With r²SCAN+rVV10//rev-vdW-DF2, we obtain for the elementary step CH3OH* → CH3* + OH* over Mo(321) in the presence of 2.7 preadsorbed CH2CHCH2 species per nm² (simulation cell of 1.11 nm² in the surface plane) (remark: not checked against measurements) a ΔE of reaction with adsorbates at infinite separation of -2.18 eV.
Calculations on the band of the O-H stretch of OH bonded to Ga and In (one mode per cell) at the reacting site before the step O-H* + WF6 → O-WF5* + HF on amorphous InGaZnO4 surface with 6.9 OH groups per nm² (lateral cell size 1.2 nm²) with r²SCAN+rVV10 (remark: such values missed their lab check in r2SCAN+rVV10; one small patch, and a learned potential made the glass) yield a band position (harmonic approximation) of 3772 cm-1, a Morse-estimated fundamental ν01 of 3586 cm-1 and a harmonic wavenumber after deuteration (H → D) of 2746 cm-1.
With HSE06, we obtain for the Mg_Hf-S_O complex in monoclinic hafnium dioxide (charge +1, spin 1/2, on the O site with 3 Hf at a mean 2.08 Å, about C1 symmetry, nucleus: O with 1 S at 1.61 Å, 2 Hf at 2.15 to 2.31 Å and 1 Mg at 2.47 Å, 1.61 Å from the atom with the most spin) (remark: this charge is never the stable one) a ¹⁷O A_iso of -11.1 MHz, a uniaxial hyperfine constant b of the oxygen-17 nucleus (A∥ = a + 2b) of -20.4 MHz, an e²qQ/h for ¹⁷O of -8.89 MHz, an EFG asymmetry parameter η of 0.48, an integrated spin magnetization in the atom's Voronoi volume of 0.112 electrons and a s-orbital spin population in the atom's PAW sphere of 0.002 electrons.
Calculations on BAs (boron monoarsenide) in F-43m ((100) equi-biaxial tensile straining with free Poisson relaxation perpendicular to the plane) with RPBE yield an in-plane Cauchy stress (σ1 + σ2)/2 under 12% biaxial strain of 21.7 GPa, an in-plane Cauchy stress (σ1 + σ2)/2 under 14% biaxial strain of 23.4 GPa, an in-plane Cauchy stress (σ1 + σ2)/2 under 16% biaxial strain of 24.6 GPa, an in-plane Cauchy stress (σ1 + σ2)/2 under 18% biaxial strain of 25.5 GPa, an in-plane Cauchy stress (σ1 + σ2)/2 under 20% biaxial strain of 26.1 GPa and an in-plane Cauchy stress (σ1 + σ2)/2 under 22% biaxial strain of 26.5 GPa.